DFT results

SrPdO3 (Cmcm, no. 63) by r2SCAN+rVV10 => formation energy per atom -1.67 eV atom⁻¹
Ba4Ir6O19 (I23, no. 197) by DFT-r2SCAN => formation energy per atom -1.57 eV atom⁻¹
La2WMoN6 (C2, no. 5) by DFT-r2SCAN => formation energy per atom -1.12 eV atom⁻¹
Al4AsP3 (P3m1) by r2SCAN+rVV10 => formation energy per atom -0.69 eV atom⁻¹
Tl4In3AlS8 (P63/mmc, no. 194) by r2SCAN+rVV10 => formation energy per atom -0.76 eV atom⁻¹
MgZnSiO4 (Imma, no. 74) by DFT-r2SCAN => formation energy per atom -2.60 eV atom⁻¹
Na2Sc2Hf5N8 (P-3m1, no. 164) by DFT-r2SCAN => formation energy per atom -1.78 eV atom⁻¹
Ti4N3 (Cmmm, no. 65) by DFT-r2SCAN => formation energy per atom -1.75 eV atom⁻¹
Hf7O11N2 (P1, no. 1) by r2SCAN+rVV10 => formation energy per atom -3.49 eV atom⁻¹
GaAl3O6 (R3, no. 146) by r2SCAN+rVV10 => formation energy per atom -3.06 eV atom⁻¹
CuBe3AlO5 (R-3m) by r2SCAN+U => formation energy per atom -2.78 eV atom⁻¹
KBaMg2AgAs3 (P63mc, no. 186) by DFT-PBEsol => formation energy per atom -0.64 eV atom⁻¹
Cs2Ta2Te3S3 (C2) by r2SCAN+rVV10 => formation energy per atom -1.02 eV atom⁻¹
Ag8PbMg16CdGa6S32 (P-42m, no. 111) by DFT-HSE06 => formation energy per atom -1.06 eV atom⁻¹
CsTa4Te6 (P-1) by r2SCAN+rVV10 => formation energy per atom -0.55 eV atom⁻¹
KSe4S5 (P-1) by r2SCAN+rVV10 => formation energy per atom -0.19 eV atom⁻¹